Simulation summary

We ran r2SCAN+rVV10 on Bi6AuRh (space group R-3) and found that its density of states at the Fermi level is 0.49 per eV per atom. We ran r2SCAN shifted to the HSE06 gap on Au2CuF6 (space group C2/c) and found that its theoretical offset of the absorption onset above the band gap is 0.11 eV, its optical absorption edge at 10 μm⁻¹ (direct transitions only) is 2.58 eV, its direct optical absorption coefficient α at λ = 589 nm is 0.00 per μm and its ideal solar cell efficiency for a 0.5 μm thick absorber with direct absorption only is 11.0 %. When PdAgNaSe2 (space group Cmc21) is calculated with r2SCAN meta-GGA, the volume per atom is 20.9 A^3/atom. We ran r2SCAN+rVV10 on MgHgI3 (space group C2/m) and found that its occupation n_5d per Hg atom is 10, its occupied Hg 5d band centre relative to the VBM is -6.06 eV, its occupation n_5p per I atom is 5.6 and its occupied I 5p band centre relative to the VBM is -1.89 eV. When CuSeF6 (space group P-1) is calculated with r2SCAN+U, the occupation n_3d per Cu atom is 9.1, the occupied Cu 3d band centre relative to the VBM is -3.76 eV, the occupation n_4p per Se atom is 1.6, the occupied Se 4p band centre relative to the VBM is -7.04 eV, the occupation n_2p per F atom is 5.5 and the occupied F 2p band centre relative to the VBM is -3.88 eV. We ran r2SCAN+rVV10 on BiY6Sb3As2 (space group C2/m) (remark: metallic, and in good metals electrons carry most of the heat) and found that its Pugh's ductility index (B/G) is 1.56, its longitudinal sound velocity v_L is 4.56 km s⁻¹, its sound velocity v_T (shear mode) is 2.68 km s⁻¹, its average elastic wave velocity v_m is 2.97 km s⁻¹, its Debye characteristic temperature is 291 K and its amorphous limit of the lattice thermal conductivity is 0.60 W/(m·K). We ran r2SCAN meta-GGA on Ir3Mg2Ge2 (space group R-3m) and found that its worst-axis ρ_0λ is 45.4 ×10⁻¹⁶ Ω m². We ran r2SCAN+rVV10 on HgVO3 (space group P-1) and found that its stiffness matrix element C11 is 157 GPa, its stiffness matrix element C12 is 33.6 GPa, its stiffness matrix element C13 is 60.9 GPa, its stiffness matrix element C22 is 48.2 GPa, its stiffness matrix element C23 is 43.1 GPa and its stiffness matrix element C33 is 106 GPa. We ran r2SCAN+rVV10 on C24H30Cl2N6Pd (space group P-1) and found that its Bader volume averaged over N sites is 13.0 Å^3, its Bader volume averaged over H sites is 6.6 Å^3, its Bader volume averaged over Pd sites is 18.4 Å^3, its Bader volume averaged over C sites is 9.7 Å^3 and its Bader volume averaged over Cl sites is 30.2 Å^3. When Al3Pd2Sc3 (space group P-62m) is calculated with r2SCAN meta-GGA, the bandwidth of hyperbolic dispersion is 0.00 eV and the mean ε2 over 800–2500 nm (interband only, no Drude term) is 44. When Ni3AuN (space group Pm-3m) is calculated with r2SCAN meta-GGA, the volume per atom is 11.0 A^3/atom. When ordered Ba1.5Sr1.5SbN (space group P63/mmc) is calculated with r2SCAN+rVV10, the energy above the hull (EAH) is 12 meV per atom, the atomization energy per atom is 3.91 eV/atom, the theoretical density is 5.24 g/cm³ and the heat of formation with spin-orbit effects included is -1.139 eV/atom. We ran r2SCAN meta-GGA on BiAgPd14 (space group P4/mmm) and found that its D(E_F) with spin-orbit interaction is 1.16 per eV per atom. We ran r2SCAN meta-GGA on PtRh6Mo3 (space group P21/m) and found that its plasma frequency ω_p is 3.00 eV, its square root of the mean-square Fermi velocity is 2.41 ×10⁵ m/s, its bulk resistivity × electron mean free path is 15.0 ×10⁻¹⁶ Ω m², its smallest intraband plasma frequency is 2.40 eV, its highest plasma frequency ω_p in any direction is 3.52 eV and its resistivity × MFP along the best axis is 11.1 ×10⁻¹⁶ Ω m². When C13H19NO4 (space group P21) is calculated with r2SCAN+rVV10, the hole effective mass along [010] is 26 mₑ. We ran r2SCAN+rVV10 on Ga2BiAs (space group P-4m2) and found that its Pugh's ductility index (B/G) is 1.72, its longitudinal sound velocity v_L is 3.91 km s⁻¹, its sound velocity v_T (shear mode) is 2.24 km s⁻¹, its average elastic wave velocity v_m is 2.49 km s⁻¹, its Debye characteristic temperature is 247 K and its amorphous limit of the lattice thermal conductivity is 0.52 W/(m·K).